| formula | space group | system | method | result |
|---|---|---|---|---|
| Sn₃Cd₃Se₅Te | No. 12 | - | PET-OMAD-S (machine-learned potential) | bulk modulus B 53 GPa |
| TlMoOF₂ | No. 74 | chemically ordered, C2/m | PBEsol | E_form -1.6 eV/atom |
| InBrF | No. 12 | - | vdW-DF | average volume per atom 28 Å³/atom |
| ScOI | No. 12 | ε_biax = -1% in the (100) plane | LDA | calculated Eg 1.7 eV |